Calculated properties

cubic Ti-Ta-Fe-Co compound TiTaFeCo (space group No. 216), biaxially strained by -2% in the (001) plane by mBEEF -> volume 13.3 Å³ per atom
ZnGa3 (space group P4/mmm), +0.5% uniaxial strain along [110] by r2SCAN -> volume 17.0 Å³ per atom
monoclinic AsGaInSb (space group No. 8), P = 0.5 GPa by r2SCAN -> volume 28.5 Å³ per atom
MgCd2Te3 (space group Cm), Cm order by HSE06 -> volume 34.8 Å³ per atom